Q: What does r2SCAN give for a gallium-for-zinc substitution in TaNi₉Zn₂ [P4/mmm] (1/8 substitution) (remark: doubtful: it includes the strain energy of another functional's geometry)?
A: The substitution energy is -0.72 eV.

Task: estimate the PET-MAD-S 1.6 (machine-learned potential) result for a lanthanum-for-yttrium substitution in YRhSb [F-43m] (1/8 substitution).
Answer: substitution energy 0.00 eV

Q: What does HSE06 give for a gallium-for-arsenic substitution in ZrPt₅As [P4/mmm] (1/4 substitution)?
A: The substitution energy is -1.44 eV.

Q: What does PBEsol give for a niobium-for-tantalum substitution in Ti₂TaSi₆ [C222] (1/4 substitution)?
A: The substitution energy is -0.17 eV.

Q: What does HSE06 give for an aluminum-for-copper substitution in La₂CuO₄ [Cmce] (1/4 substitution)?
A: The substitution energy is -6.02 eV.

Task: estimate the r2SCAN result for a ruthenium-for-iridium substitution in VMnIr₂ [P4/mmm] (1/16 substitution) (remark: doubtful).
Answer: substitution energy 0.71 eV

Task: estimate the HSE06 result for a phosphorus-for-sulfur substitution in W₂STe₃ [Pmn2₁] (1/4 substitution) (remark: doubtful: it includes the strain energy of another functional's geometry).
Answer: substitution energy 1.43 eV

Q: What does MS0 give for a potassium-for-radium substitution in RaAs₃ [C2/m] (1/8 substitution) (remark: doubtful: it includes the strain energy of another functional's geometry)?
A: The substitution energy is 1.36 eV.

Task: estimate the HSE06 result for a strontium-for-barium substitution in BaNb₄O₆ [P4/mmm] (1/4 substitution) (remark: doubtful: it includes the strain energy of another functional's geometry).
Answer: substitution energy 0.26 eV

Task: estimate the r2SCAN result for a gallium-for-mercury substitution (next to 4 Te) in Hg₅SeTe₄ [I-4] (1/15 substitution).
Answer: substitution energy 0.03 eV

Task: estimate the AM05 result for a phosphorus-for-arsenic substitution (site 2 of 4) in Mn₄As₆S₃ [R3m] (1/12 substitution) (remark: doubtful: it includes the strain energy of another functional's geometry).
Answer: substitution energy -0.38 eV

Q: What does r2SCAN give for an iron-for-manganese substitution in Mn₄Ir₇Ge₆ [Im-3m] (1/8 substitution) (remark: not the ground state)?
A: The substitution energy is 1.32 eV.

Task: estimate the HSE06 result for a nickel-for-copper substitution (next to 4 Cr and 8 Pt) in CrPt₄Cu₃ [C2/m] (1/12 substitution) (remark: doubtful: it includes the strain energy of another functional's geometry).
Answer: substitution energy -0.28 eV

Task: estimate the PET-OMAD-S (machine-learned potential) result for Rb substituting for Ba in Ba2HfTaO6 [Fm-3m] (1 in 8).
Answer: substitution energy 0.62 eV

Q: What does PET-OMAD-S (machine-learned potential) give for Bi substituting for Sn (next to 4 Ge) in Si3Ge2Sn [Cm] (1 in 6)?
A: The substitution energy is 0.82 eV.

Q: What does HSE06+D3(BJ) give for an antimony-for-lead substitution in MgPbBr₄ [P2/m] (1/4 substitution) (remark: doubtful: it includes the strain energy of another functional's geometry)?
A: The substitution energy is 2.45 eV.